Computed values

- Ni(N,N,N',N'-tetramethylethylenediamine)Cl2* + AlI3* → Ni(N,N,N',N'-tetramethylethylenediamine)Cl* + AlClI3* on Al-terminated NiAl(100), tmeda: tetramethylethylenediamine: harmonic transition-state theory on RPBE//rev-vdW-DF2 (remark: the barrier may be far too high, as the path may not begin at the reactant's lowest pose; only an estimate, as no saddle converged; further bonds break past the saddle) 200 °C forward rate constant per site at unit coverages, log10(k/s⁻¹) 12.9, 300 °C forward rate constant per site at unit coverages, log10(k/s⁻¹) 13.0, 400 °C forward rate constant per site at unit coverages, log10(k/s⁻¹) 13.0
- CH3N(CH2)CH2* → CH3N(CH)CH2* + H* on Pt(111): harmonic transition-state theory on rev-vdW-DF2 (remark: this method missed its lab check on barriers) log10 of the forward rate constant in s⁻¹ at 200 °C 7.0, log10 of the forward rate constant in s⁻¹ at 300 °C 8.3, log10 of the forward rate constant in s⁻¹ at 400 °C 9.2, log10 of the reverse rate coefficient in s⁻¹ per surface site at 300 °C, for unit coverages of the reacting species 5.2
- the reaction CH3CHCH* → CH2CHCH* + H* on Si-terminated Mo5Si3(110): harmonic transition-state theory on optB88-vdW//rev-vdW-DF2 (remark: the same calculation in rev-vdW-DF2 missed its lab check on barriers; a much lower path may exist) log10 of the forward rate constant in s⁻¹ at 200 °C 0.1, log10 of the forward rate constant in s⁻¹ at 300 °C 2.2, log10 of the forward rate constant in s⁻¹ at 400 °C 3.7, log10 of the reverse rate coefficient in s⁻¹ per surface site at 300 °C, for unit coverages of the reacting species 2.2
- scission of surface-bound CH3NH2 into surface-bound CH3 and NH2 on the Si/Ti termination of Ti5Si3(0001): harmonic transition-state theory on optB88-vdW//rev-vdW-DF2 (remark: the same calculation in rev-vdW-DF2 missed its lab check on barriers; the program warned about an electronic state) log10 of the forward rate constant in s⁻¹ at 200 °C 0.9, log10 of the forward rate constant in s⁻¹ at 300 °C 2.9, log10 of the forward rate constant in s⁻¹ at 400 °C 4.4, log10 of the reverse rate coefficient in s⁻¹ per surface site at 300 °C, for unit coverages of the reacting species -14.3, log10 of the fraction of gas-phase collisions with the surface that lead to reaction at 300 °C -1.6